Simulation summary

silicon vacancy (V_Si) in the vicinity of the Si(001)-Si3N4 interface, 1.2 Å into the Si from interface 1 by HSE (remark: one site in one model; one charge is only metastable; the defect moves or rebonds away from this site; includes a wider rearrangement of the stack; this method missed its lab check) → +2/+1 trap level above the silicon valence band edge -0.19 eV
pristine (10-10) face of AlN, ordered monolayer of the carboxylic acid C9H18O2 (R-COOH → RCOO* + H*, R = octyl, H* on a surface anion), 3.24 molecules per nm², 1 per cell by BEEF-vdW on rev-vdW-DF2 geometries (remark: not checked against measurements) → reaction energy per molecule relative to the uncoated surface and gas-phase molecules (negative = favorable) -4.86 eV
the transition state of the gas-phase ligand exchange SiBr4 + SiH(CH3)3 → SiHBr3 + SiBr(CH3)3, singlet path by ωB97X-D3(BJ) → imaginary frequency magnitude 210 cm⁻¹, Si–Si distance (additional bond between the reactants) 2.99 Å, Si-Si Mayer index, additional bond between the reaction partners 0.16, net Hirshfeld charge on the first reactant moiety -0.21 e
β-Si3N4 (P63/m), Ag on Si's site, charge -2, spin 1/2, about Cs symmetry, nucleus: Si with 4 N at 1.67 to 1.74 Å, 3.06 Å from the atom with the most spin by PBEsol on HSE06 geometries (remark: the isotropic part lacks core polarization) → isotropic hyperfine interaction with the ²⁹Si nucleus 2.27 MHz, anisotropic ²⁹Si hyperfine constant b (A∥ = a + 2b) -1.93 MHz
single Pt adatom on 3% biaxially tensile-strained W(110) by transition-state theory on r2SCAN+rVV10 (remark: not checked against measurements) → hopping rate per path in the easiest direction at 25 °C 71 s⁻¹, hopping rate per path in the easiest direction at 100 °C 7100 s⁻¹, hopping rate per path in the easiest direction at 250 °C 1.3e+06 s⁻¹, hopping rate per path in the easiest direction at 400 °C 2.5e+07 s⁻¹
rock-salt MgO, Al–B defect pair (Al_Mg–B_Mg), charge +1, spin 1/2, about Cs symmetry, nucleus: O with 1 Al at 1.91 Å and 4 Mg at 1.99 to 2.17 Å, 2.76 Å from the atom with the most spin, mean of 2 alike by r2SCAN on HSE06 geometries → ∫(ρ↑ − ρ↓) dV over the atom's Voronoi cell 0.040 electrons
adsorbed cyclo-C(CH2)CHCHCHCH on the (100) surface of rhodium by detailed balance with unit sticking on rev-vdW-DF2 (remark: this method missed its lab check on binding energies) → log10 of the rate constant for desorption in s⁻¹ at 200 °C -24.4, log10 of the rate constant for desorption in s⁻¹ at 300 °C -17.0, log10 of the rate constant for desorption in s⁻¹ at 400 °C -11.8
cerium-doped α-Ga2O3 (R-3c), 3.12% Ga-site substitution, 1.3×10²¹ cm⁻³, periodic array of neutral dopants, at the undoped r2SCAN lattice, no spin-orbit coupling by LAK on r2SCAN geometries (remark: not checked against measurements; dopant states pin the Fermi level, so the carrier count is an estimate) → conduction band velocity renormalization v/v_undoped at the nominal Fermi level for one electron per dopant (corrected for Brillouin-zone folding) 0.97, spectral weight of the unfolded conduction band at the level corresponding to one electron per dopant 90 %, Ce contribution to the conduction band at the energy reached by filling it with one electron per dopant 3.3 %, projected weight of the undoped conduction band on the atom to be replaced, at the level one electron per dopant would reach 1.7 %
hydrolytic cleavage in water of the silicon–chlorine bond on a halogen-etched silicon surface modeled as a Si(SiH3)3–Cl cluster, 6 further explicit waters, in pure water, direct path with no adduct by r2SCAN-D4/SMD//B3LYP-D4 (remark: this method missed its lab check) → ΔG of the reactant complex vs. separated reactants (25 °C) 25.5 kJ/mol, relative free energy of the TS (Si-O formation, Si-Cl cleavage and H transfer, separated reactants = 0, 25 °C) 33.9 kJ/mol, Gibbs energy ΔG of the post-reactive complex relative to the reactants at infinite separation (25 °C) -10.0 kJ/mol
Zn-substituted InAlP2 (P-4m2, 3.12% of Al atoms replaced, dopant density 3.4×10²⁰ cm⁻³), ordered alloy, periodic array of neutral dopants, at the undoped r2SCAN lattice, no spin-orbit coupling by r²SCAN (remark: the same calculation in HSE06 missed its lab check) → theoretical shift in band-gap energy when the undoped host is given as many holes, balanced by a uniform negative background charge 0.014 eV, hole optical mass in the jellium-doped pure host at equal carrier density 0.590 mₑ, unscreened plasma energy of the undoped host at the same hole concentration with a jellium background 0.892 eV
TiO(CH3CH(CH3)O)3 adsorbed on N/Ti-terminated TiN(100) by r2SCAN+rVV10//rev-vdW-DF2 (remark: the same calculation in rev-vdW-DF2 missed its lab check) → E_form using solid Ti and CH4, H2O and H2 gases as references -1.85 eV
amorphous indium gallium oxide with an atomic In:Ga ratio of 1:5, O atom (bonded to 1 In and 2 Ga; 3.69 Å from the defect) at interstitial H (charge -1; as a hydroxyl; nearest metals Ga at 2.2 Å, Ga at 2.3 Å, In at 2.7 Å, Ga at 3.3 Å and Ga at 3.6 Å) by r²SCAN (remark: such values missed their lab check; a learned potential made the glass; the structure isn't a minimum in HSE06; it may ionize in a larger cell; metals trap two of the electrons, and in HSE06 such forms are almost never as stable as charge +1) → ¹⁷O QCC (C_Q) 4.10 MHz, EFG asymmetry parameter η 0.74
amorphous In-Ga oxide (In:Ga = 1:2), O atom (bonded to 2 In and 1 Ga; 2.13 Å from the defect) at an O vacancy with one H 4.3 Å away (charge +1; as H on metal; the missing O was bonded to 1 In and 2 Ga; the metals nearest to the vacant site are Ga at 1.9 Å, In at 2.0 Å, Ga at 2.3 Å, In at 2.9 Å and Ga at 3.5 Å) by r²SCAN (remark: such values missed their lab check; a learned potential made the glass) → ¹⁷O QCC (C_Q) 3.96 MHz, EFG asymmetry parameter η 0.52
surface of dried amorphous SiO2, with exposed Si atoms under strain and 1.4 free OH per square nanometre, C atom (bonded to 3 H and C; one of 6 alike) of intact adsorbed SiH2(NHtBu)2, coverage 0.69 per nm² by r2SCAN+rVV10 (remark: one small patch, and a learned potential made the glass; the surface is metastable, as it has a lower form) → r(C-H) 1.09 Å, bond length d(C-C) 1.52 Å, z coordinate relative to the highest non-hydrogen atom of the slab without adsorbate 0.8 Å
Si DB (3 N back-bonds) with P on the Si site, Si3N4 on polar Al0.25Ga0.75N, near-interface, 1.0 Å into the amorphous Si3N4 from interface 2, the N face, (000-1), of Al0.25Ga0.75N against Si3N4 by HSE (remark: one site in one model) → spin-only total magnetic moment of the supercell, charge state -1 1 μB, distance from the P atom to its nearest bonded neighbor, N, in the -1 charge state 1.714 Å, net atomic charge on the P atom from IAO population analysis, charge state -1 0.66 e, max. Hirshfeld spin per atom (P, q = -1) 0.61 μB
P adlayer on θ-CuAl2(101) (Al/Cu termination), 1.41 nm² cell by optB88-vdW//rev-vdW-DF2 (remark: not checked against measurements; the surface itself rearranges; may be far too high, as forms that rebuild the surface were set aside) → mean reaction energy per adsorbate for forming the adlayer from PH3(g) and H2(g), at 10.7 nm⁻² -0.64 eV, mean reaction energy per adsorbate for forming the adlayer from PH3(g) and H2(g), at 12.8 nm⁻² -0.55 eV
amorphous indium gallium oxide with an atomic In:Ga ratio of 2:1, Ga atom (bonded to 5 O; 2.41 Å from the defect) at interstitial H (charge +1; as a hydroxyl; nearest metals Ga at 2.4 Å, Ga at 2.4 Å, Ga at 2.4 Å, In at 2.8 Å and In at 2.9 Å) by r²SCAN (remark: such values missed their lab check; a learned potential made the glass; the sign means little, as η is near 1) → ⁷¹Ga NMR quadrupolar coupling parameter C_Q 11.1 MHz, EFG asymmetry parameter η 0.99
Ag substituting for Al at the Σ3 (111)[1-10] symmetric tilt grain boundary in NiAl with the CsCl structure, most stable site, one solute atom per 0.57 nm² by r²SCAN → distance between the silver solute and its closest nickel neighbor 2.68 Å, distance between the silver solute and its closest aluminum neighbor 2.88 Å, Bader charge of the silver solute -0.35 e, volume of the Voronoi polyhedron around the Ag solute 14.5 Å3
single Pd atom adsorbed on Pt(111) by RPBE (remark: the same calculation in r2SCAN+rVV10 missed its lab check on metal adatoms) → E_ads (vs. isolated atom, negative = bound) -2.677 eV
non-crystalline In2O3, O atom (bonded to 4 In at 2.19 to 2.27 Å), defect-free, quenched sample 5 by r²SCAN (remark: such values missed their lab check; a learned potential made the glass) → ¹⁷O QCC (C_Q) 0.75 MHz, EFG asymmetry parameter η 0.84
amorphous multicomponent oxide with In, Ga and Zn cations in a mole ratio of 1:3:6, O atom (bonded to 1 Ga and 3 Zn; 3.19 Å from the defect) at an O vacancy holding one H (charge +1; as H on metal; the missing O was bonded to 1 In, 1 Ga and 2 Zn; nearest metals Zn at 1.9 Å, Zn at 2.0 Å, Ga at 2.4 Å, In at 2.4 Å and Zn at 2.9 Å) by HSE06 on r2SCAN geometries (remark: such values missed their lab check; a learned potential made the glass) → ¹⁷O QCC (C_Q) -3.21 MHz
orthorhombic ZrSi2 (Cmcm), suspended 0.42 nm diameter [001]-oriented nanowire, 3 atoms per repeat, as ZrSi2, 300 K, current along the wire by r²SCAN (remark: not checked against measurements; magnetic here, unlike the bulk, perhaps spuriously; another spin state competes) → ballistic conductance for a Fermi level shift of -0.2 eV 0.940 G₀, ballistic conductance for a Fermi level shift of -0.1 eV 1.08 G₀, ballistic conductance for a Fermi level shift of +0.1 eV 0.864 G₀, ballistic conductance for a Fermi level shift of +0.2 eV 0.598 G₀
antipolar orthorhombic Pbca Hf0.5Zr0.5O2 with cation fractions of 12.5% lanthanum and 6.25% tungsten, stress-free, one quasi-random Hf13Zr13La4W2O64 cell by r2SCAN+rVV10 → average Bader charge of La 2.15 e, average Bader charge of Hf 2.73 e, average Bader charge of Zr 2.68 e, average Bader charge of W 3.11 e, average Bader charge of O -1.33 e
the reaction RuO(cymene)* → Ru(cymene)* + O* on Ru(10-11), cymene: p-cymene by rev-vdW-DF2 (remark: this method missed its lab check; an adsorbate's ring lies on the surface, and has nearly left its metal) → ETS − EIS, with the adsorbed reactant as initial state 0.38 eV
bare Ir(111) surface, ordered monolayer of the thiol C6H5F9S (R-SH → RS* + ½ H2, R = 1H,1H,2H,2H-perfluorohexyl), 3.14 molecules per nm², 2 per cell by r2SCAN+rVV10 on rev-vdW-DF2 geometries (remark: not checked against measurements; a thicker slab probably binds a little more strongly) → reaction energy per molecule relative to the uncoated surface and gas-phase molecules (negative = favorable) -2.44 eV
rutile SnO2, In–In defect pair (In_Sn–In_Sn), charge +1, spin 3/2, about C1 symmetry by HSE (remark: a lower, rearranged state exists; a state with opposed spins is lower; the ground state is unsure) → net unpaired spin on all indium atoms combined -0.02 electrons, net unpaired spin on all oxygen atoms combined 3.06 electrons, net unpaired spin on all tin atoms combined -0.04 electrons
gas-phase dissociative electron attachment e⁻ + Ru(CO)(tBu-dad) → Ru(CO)⁻ + tBu-dad, tBu-dad: 1,4-di-tert-butyl-1,4-diazabutadiene by ωB97M-V//ωB97X-D3(BJ) (remark: not checked against measurements; a ground state's spin is unsure) → thermodynamic energy threshold E_thr at 0 K 1.53 eV
intermediate of the gas-phase reaction Ru(cyclo[CHCHCHCHN])(EtCp) + Si(CH3)(OSiH3)3 → Ru(cyclo[CHCHCHCHN])(CH3) + Si(OSiH3)3(cyclo[C(CH2CH3)CHCHCHCH]), singlet, whose only reacting bonds are the old Ru-C and the new Ru-C; second reactant: a molecular model of a methyl; surface modeled: a low-k organosilicate by r2SCAN-D4//ωB97X-D3(BJ) (remark: not checked against measurements) → relative enthalpy at 298 K (vs. separated reactants) 167.9 kJ/mol
monoclinic ZrO2 (P21/c), Tc on Zr's site, charge 0, spin 3/2, about C1 symmetry by PBEsol on HSE06 geometries → net unpaired spin on all oxygen atoms combined 0.64 electrons, net unpaired spin on all technetium atoms combined 2.26 electrons, net unpaired spin on all zirconium atoms combined 0.10 electrons
4H-SiC (P63mc), Rh-for-Si substitution (Rh_Si), 4H polytype, charge 0, spin 1/2, on the hexagonal site of Si, about Cs symmetry, nucleus: Si with 4 C at 1.86 to 1.88 Å, 3.12 Å from the atom with the most spin by PBEsol on HSE06 geometries → ∫(ρ↑ − ρ↓) dV over the atom's Voronoi cell 0.028 electrons
a free-standing (111) film of 6 cation layers cut from polar orthorhombic (Pca21) Hf0.5Zr0.5O2, polar axis c, Hf and Zr in alternate planes, with 1 × (OH⁻ added on the positive face and H⁺ added on the negative face), doped with 1 Sr for Hf and 1 O vacancy per 45 Å² cell, dopants in the outermost cation layer at the polarization's negative face by one-shot HSE06 on r2SCAN+rVV10 orbitals and geometries (remark: not checked against measurements; includes a lasting rearrangement of the host; sensitive to the arrangement of H; the k-mesh can miss a band edge) → ionization potential E_vac − E_VBM at the positively polarized surface 7.34 eV, ionization potential of the negatively polarized surface 5.88 eV, electron affinity (EA) on the face with positive polarisation charge 2.30 eV, electron affinity χ of the negatively poled surface 0.84 eV, theoretical E_gap (counting any surface states) 5.04 eV
ZrHfO4 (P-1), Pt-for-Hf substitution (Pt_Hf), an ordered alloy by DD-RSH-CAM (remark: a charge may not be stable; the carriers may be the host's own) → upper limit of the stable charge-state range 2 e